First-principles data

At the r2SCAN+rVV10 level, the reaction [C5H13O2Si]* + Hf(NEtMe)4 → NEtMe* + [C5H13O2Si]Hf(NEtMe)3* (Hf(NEtMe)4 = tetrakis(ethylmethylamido)hafnium) at a full inhibitor layer of trimethoxy(propyl)silane (bound by Si(nPr)(OMe)3 + H* → SiC5H13O2* + CH4O; 2.5 per nm²) on amorphous HfO2 with 6.7 OH per nm² (1.19 nm² cell) (remark: not checked against measurements; from a constrained structure, not a true saddle; one patch of a glass that a learned potential made) shows an energy of the transition state with respect to the separated reactants of 1.70 eV and an activation energy E$_a$ referenced to the adsorbed state of 2.45 eV.

According to r2SCAN+rVV10, the reaction O-H* + Hf(NMe2)4 → O-Hf(NMe2)3* + HNMe2 (Hf(NMe2)4 = tetrakis(dimethylamido)hafnium) at a full inhibitor layer of 1,2,4-triazole (bound by triazole + OH* → C2H2N3* + H2O; 3.4 per nm²), less one molecule per cell, on non-crystalline SiO$_2$ with 4.1 surface OH groups per square nanometer (in-plane cell area 1.45 nm²) (remark: not checked against measurements; from a constrained structure, not a true saddle; one patch of a glass that a learned potential made; the slab has a lower form) has an energy of the transition state with respect to the separated reactants of -1.42 eV.

According to optB88-vdW//r2SCAN+rVV10, the reaction RuO4 → RuO3* + O* at a full inhibitor layer of HCOOH (bound by HCOOH → CHO2* + ½ H2; 7.6 per nm²), less one molecule per cell, on clean (0001) surface of ruthenium (in-plane cell area 1.57 nm²) (remark: not checked against measurements; its electronic state is in doubt; the inhibitors move aside, over an unknown barrier) has an energy of the transition state with respect to the separated reactants of -1.17 eV, an activation energy E$_a$ referenced to the adsorbed state of 1.06 eV and a ΔE$_{TS}$, inhibited minus uninhibited surface, each at its best site of 3.39 eV.

At the HSE06-D3(BJ)//r2SCAN+rVV10 level, the reaction Hf-N-H* + TaCl5 → Hf-N-TaCl4* + HCl (next cycle's ligand exchange; following N-H* + HfCl4 → N-HfCl3* + HCl and then N-HfCl3* + NH3 → N-HfCl2(NH2)* + HCl and then N-HfCl2(NH2)* + NH3 → N-HfCl(NH2)2* + HCl and then N-HfCl(NH2)2* + NH3 → N-Hf(NH2)3* + HCl; the grafted Hf is bonded to one N and two NH2 of the surface) on β-Si3N4(0001) with 6.0 NH2 and 6.0 NH per nm² (1.50 nm² cell) (remark: r2SCAN+rVV10 missed its lab check on barriers; a higher saddle may lie on the way) shows an E$_{TS}$ − E(separated reactants) of -2.12 eV and a reverse barrier height with respect to the products in their adsorbed state of 0.69 eV.

According to ωB97M-V//r2SCAN+rVV10, the reaction [C6H5N]H* + AlMe2(OiPr) → [C6H5N]AlMe(OiPr)* + CH4 (AlMe2(OiPr) = isopropoxodimethylaluminium) at a full inhibitor layer of aniline (bound by aniline + OH* → C6H6N* + H2O; 4.5 per nm²), less one molecule per cell, on non-crystalline Al$_2$O$_3$ with 7.2 surface OH groups per square nanometer (in-plane cell area 1.11 nm²) (remark: not checked against measurements; one patch of a glass that a learned potential made; the slab has a lower form) has an energy of the transition state with respect to the separated reactants of 0.00 eV, an activation energy E$_a$ referenced to the adsorbed state of 1.19 eV, a reaction energy to the adsorbed products, relative to the separated reactants of -1.43 eV and a net reaction energy with reactants and products at infinite separation of -1.45 eV.

According to r2SCAN+rVV10, the reaction HfCl4 → HfCl3* + Cl* at a full inhibitor layer of pyridine (bound by pyridine → C5H4N* + ½ H2; 4.6 per nm²), less one molecule per cell, on clean (110) surface of molybdenum (in-plane cell area 1.54 nm²) (remark: not checked against measurements; an unconfirmed saddle; the inhibitors move aside, over an unknown barrier) has an energy of the transition state with respect to the separated reactants of -0.85 eV, an activation energy E$_a$ referenced to the adsorbed state of 0.64 eV and a ΔE$_{TS}$, inhibited minus uninhibited surface, each at its best site of 2.33 eV.

At the r2SCAN+rVV10 level, the reaction [S]* + Ru(EtCp)2 → EtCp* + [S]Ru(EtCp)* (Ru(EtCp)2 = bis(ethylcyclopentadienyl)ruthenium) at a full inhibitor layer of butanethiol (bound by BuSH → C4H9* + S* + ½ H2; 2.7 per nm²) on bare W(110) (1.48 nm² cell) (remark: not checked against measurements; an unconfirmed saddle) shows an energy of the transition state with respect to the separated reactants of 2.38 eV and an activation energy E$_a$ referenced to the adsorbed state of 3.31 eV.

According to optB88-vdW//r2SCAN+rVV10, the reaction [C5H7O2]* + Mo(NtBu)2(NMe2)2 → NMe2* + [C5H7O2]Mo(NtBu)2(NMe2)* (Mo(NtBu)2(NMe2)2 = bis(tert-butylimido)bis(dimethylamido)molybdenum) at a full inhibitor layer of acetylacetone (enol) (bound by Hacac → C5H7O2* + ½ H2; 3.4 per nm²) on bare TiN(100) (1.78 nm² cell) (remark: not checked against measurements; from a constrained structure, not a true saddle) has an energy of the transition state with respect to the separated reactants of 4.27 eV.

At the rev-vdW-DF2//r2SCAN+rVV10 level, the reaction Ru(tmm)(CO)3 → Ru(tmm)(CO)2* + CO* (Ru(tmm)(CO)3 = tricarbonyl(trimethylenemethane)ruthenium) at a full inhibitor layer of 1,3-dimethylimidazol-2-ylidene (bound by IMe → C5H7N2* + ½ H2; 3.4 per nm²) on bare Cu(111) (1.48 nm² cell) (remark: not checked against measurements; an unconfirmed saddle) shows an energy of the transition state with respect to the separated reactants of 1.39 eV, an activation energy E$_a$ referenced to the adsorbed state of 1.75 eV and a ΔE$_{TS}$, inhibited minus uninhibited surface, each at its best site of 1.45 eV.